First-principles data

Calculations on TiSn2S2Te2Se2 in C2/m (-3% biaxial strain in the (100) plane, other dimensions held) with HSE06+D3(BJ) yield a calculated band gap of 0.0 eV.
With vdW-DF2, we obtain for ordered V3Sn0.5Si0.25Ge0.25 in Fm-3 an E_f of 0.0 eV atom⁻¹.
With DFT-HSE06, we obtain for ε-iron a calculated band gap of 0.0 eV. Measurements on Fe (Im-3m) find a band gap of 0 eV (a metal, no gap).
Calculations on NaCu2VS4 in P-42m (-1.2% uniaxial strain along [110]) with DFT-r2SCAN yield a strain energy E_s of 0.602 meV atom⁻¹ and a σ_uniaxial (tensile > 0) of -0.588 GPa.